First-principles data

- Pd<sub>3</sub>S<sub>4</sub> (palladium sulfide) (Fd-3m): r²SCAN position of the reflectivity dip 440 nm, reflectivity at the bottom of the spectral dip 39 %
- LaCo<sub>2</sub>Ni<sub>3</sub> intermetallic (Pmma): r²SCAN Ni 3d orbital occupancy per atom 8.8, Ni 3d-band center vs. E<sub>F</sub> (occupied states) -2.06 eV
- TlSbF4 (P21/c): r²SCAN mean atoms-in-molecules (AIM) basin volume for Tl 29.6 Å^3, mean atoms-in-molecules (AIM) basin volume for Sb 17.9 Å^3, mean atoms-in-molecules (AIM) basin volume for F 14.8 Å^3
- Zr<sub>2</sub>Ni<sub>2</sub>Ge (zirconium nickel germanide) (C2/c): r²SCAN interband ε<sub>2</sub> at 3 eV 14, interband ε<sub>2</sub> at 5 eV 11
- SrCa2SnSe4 (P2/m): r²SCAN+rVV10 electron effective mass 0.37 mₑ
- CsTb(CO<sub>3</sub>)<sub>2</sub> (C2/c): HSE (remark: 4f levels left out) calculated direct gap E<sub>g</sub>^dir 6.16 eV
- ICl<sub>3</sub> (P-1): r²SCAN+rVV10 I 5p orbital occupancy per atom 4.0, Cl 3p orbital occupancy per atom 5.3, occupied Cl 3p band center relative to the valence band maximum -2.33 eV
- Cs2CaZn2S4 (C2/m): r²SCAN+rVV10 mean atoms-in-molecules (AIM) basin volume for Cs 35.5 Å^3, mean atoms-in-molecules (AIM) basin volume for Ca 13.2 Å^3, mean atoms-in-molecules (AIM) basin volume for Zn 13.1 Å^3, mean atoms-in-molecules (AIM) basin volume for S 31.0 Å^3
- Ag<sub>4</sub>HfTe<sub>4</sub> (silver hafnium telluride) (I-42m): r²SCAN+rVV10 shifted to the HSE06 gap zero-frequency electronic refractive index 2.81, ε<sub>inf</sub> 7.91, refractive index at 589 nm 3.20, birefringence Δn at long wavelengths 0.006, optical anisotropy Δn (589 nm) 0.021, threshold energy for direct absorption of 1 per micrometer 2.53 eV
- Zr6AlO (R-3): r²SCAN ΔE<sub>f</sub> -0.83 eV atom⁻¹
- V<sub>2</sub>Mn<sub>3</sub>Ge<sub>2</sub> (vanadium manganese germanide) (R3m): r²SCAN Drude plasma frequency 3.04 eV, root-mean-square Fermi velocity 2.98 ×10⁵ m/s, ρ<sub>0λ</sub> product 17.0 ×10⁻¹⁶ Ω m², current spin polarization 16 %
- Ca<sub>2</sub>MgZn<sub>7</sub> intermetallic (P-4m2): r²SCAN (remark: metallic, and in good metals electrons carry most of the heat) K/G 2.93, P-wave velocity V<sub>P</sub> 4.11 km s⁻¹, v<sub>t</sub> 1.99 km s⁻¹, mean acoustic wave velocity 2.23 km s⁻¹, Debye temperature (Θ<sub>D</sub>) 248 K, minimal lattice thermal conductivity (k<sub>min</sub>) 0.62 W/m·K
- TeS (P1): r²SCAN+rVV10 nearest-neighbour spacing d(S–S) 2.07 Å, nearest-neighbour bond length d(Te–S) 2.46 Å
- Ti2CoRh (Fm-3m): r²SCAN μ_Co 1.56 Bohr magnetons, μ_Rh 0.29 Bohr magnetons
- Mg<sub>3</sub>Ni<sub>2</sub>In<sub>7</sub> intermetallic (Cmmm): r²SCAN position of the reflectivity dip 500 nm, reflectivity at the bottom of the spectral dip 69 %
- MnFe4Ni15 (P4/mmm): r²SCAN volume 10.9 A^3/atom